{"compound": "ligand-exchange pathway from Nb(CH3O)5 + Zn(C2H5)2 to Nb(C2H5)(CH3O)4 + Zn(C2H5)(CH3O) in the gas phase", "method": "PW6B95-D3(BJ) on a saddle from the learned potential OrbMol-v2", "remark": "not checked against measurements; DFT didn't confirm this saddle", "singlet TS electronic energy with respect to the isolated reactants [kJ/mol]": -53.8}
{"compound": "CrO2Cl2 + SiH2Cl2 → CrO2(SiHCl2)Cl + HCl (silylation, gas phase)", "method": "PW6B95-D3(BJ) on a saddle from the learned potential OrbMol-v2", "remark": "not checked against measurements; DFT didn't confirm this saddle", "singlet TS electronic energy with respect to the isolated reactants [kJ/mol]": 132.1}